Simulation summary

1. polar orthorhombic (Pca21) HfO2 with Sc on 12.5% of the cation sites and F on 6.25% of the anion sites, stress-free, one quasi-random Hf28Sc4O60F4 cell, single domain, axis 1 the long one and 3 along the polarization as counted from fluorite: LDA (remark: not checked against measurements) piezoelectric strain coefficient d33 -2.0 pm/V, piezoelectric strain coefficient d31 -1.5 pm/V, piezoelectric strain coefficient d32 -2.0 pm/V, piezoelectric strain coefficient d15 -2.0 pm/V, piezoelectric strain coefficient d24 6.4 pm/V, d33,f of a substrate-clamped film along the c axis -3.15 pm/V